At the B3LYP-D4/C-PCM with no outer waters level, the aqueous [Ag(C2O4)2]³⁻ ion (roughly T-shaped, singlet, ligand bound by 3 carboxyl O; ligand, in any protonation state: oxalate) shows a smallest bond length r(Ag–O) to a ligand carboxyl group of 2.188 Å and a maximum Ag–O(carboxyl) bond distance of 2.414 Å.